Computed values

[v2-sregTM] tetragonal YNi2SiP [I4mm], neutral antisite Si on the Ni sublattice, 25-atom host supercell: density of states within about 0.4 eV of the Fermi level = 0.357 states/eV per atom
[PBEsol] V8Mo [I4/mmm], (101) surface, 11.3 Å film: calculated band gap = 0.00 eV
[LDA] Ba2CaRuO6 [Fm-3m] (remark: not the ground state; doubtful): formation energy = -2.72 eV/atom
[HSE06] monoclinic LaScGeO5 [C2/c]: formation energy = -3.01 eV/atom
[AK13] orthorhombic NaBa2Ni3O6 [Fmmm], neutral native Na interstitial, 24-atom host supercell: net spin moment of the cell = 1.001 μB, largest spin moment on one atom = 0.288 μB
[r²SCAN] tetragonal Au4In2SnSb [I4/mmm], (100) surface, 5.6 Å thin film (remark: doubtful): density of states within about 0.2 eV of the Fermi level = 0.365 states/eV per atom
[PBEsol] orthorhombic FeCo2B4 [Immm]: net magnetic moment = 0.23 μB/atom
[r²SCAN] monoclinic Ta6OsRu [C2/m]: density of states within about 0.4 eV of the Fermi level = 0.526 states/eV per atom
[HSE06] rhombohedral ordered W1.5Mo1.5Al [R32], Ga-for-Al substitution, on 1 of 8 sublattice sites: density of states within about 0.4 eV of the Fermi level = 0.326 states/eV per atom
[SevenNet-l3i5 (machine-learned potential)] tetragonal LuCu2O4 [I41/a]: volume = 10.7 Å³/atom
[LDA] Ti5Pd3 [P4/mmm]: density of states within about 0.4 eV of the Fermi level = 0.973 states/eV per atom
[v2-sregTM] hexagonal MoSi2C3 [P63mc]: density of states within about 0.4 eV of the Fermi level = 0.308 states/eV per atom
[vdW-DF-cx] orthorhombic Ba2PN3 [Cmcm]: calculated smallest direct gap = 1.639 eV
[MACE-MPA-0 (machine-learned potential)] tetragonal V3Ag2 [I4/mmm], (110) surface, 4.2 Å thin film: surface energy = 1.48 J/m2
[PET-OMat-S (machine-learned potential)] monoclinic Sc2FeRu3C2P2 [Cm]: highest zone-centre vibration of the computed cell = 949.7 cm⁻¹, energy of mixing from ScFe2CP and ScRu2CP in the Cmcm structure = 16.94 meV/atom
[HSE06] Mn2AlO6, (10-10)-oriented slab, thickness t ≈ 8 Å (ordered-cell indices) (remark: doubtful): electron affinity = 6.04 eV
[HSE12s] hexagonal Ti2Al [P63/mmc], (10-10) surface, 3.9 Å thin film: calculated band gap = 0.00 eV
[OFR2] tetragonal ZrRhAl2 [P4/mmm], Ga-for-Al substitution, on 1 of 16 sublattice sites: density of states within about 0.4 eV of the Fermi level = 0.568 states/eV per atom
[r²SCAN+D3(BJ)+SOC] trigonal ordered Si0.5Sn0.5 [P3m1], neutral missing Sn atom (site 4 of 4), Sn-rich case, periodic cell with 32 atoms (remark: doubtful: it includes the strain energy of another functional's geometry): formation energy = 3.27 eV
[HSE06] CsNaPH [P3m1], (11-20) surface, 15.2 Å film: distance between the film's outermost nuclei = 13.58 Å, shortest distance between two atoms = 1.438 Å
[PBEsol] monoclinic NiBiF5 [C2/c], Pb-for-Bi substitution, on 1 of 4 sublattice sites (remark: not the ground state): substitution energy = 0.78 eV
[revTPSS] hexagonal HfZr6In [P-6m2], Ta-for-Zr substitution (site 1 of 2), 8.33% Ta-doped: density of states within about 0.4 eV of the Fermi level = 1.026 states/eV per atom
[r²SCAN+rVV10] monoclinic ScGa3Al3N7 [Cm], Zn-for-Al substitution (site 2 of 3), on 1 of 9 sublattice sites: substitution energy = 4.61 eV
[HSE06] CsMgAgSe2 [C2/m], neutral Mg vacancy, 30-atom cell: calculated widest gap near the Fermi level = 2.240 eV, calculated gap between filled and empty levels = 2.240 eV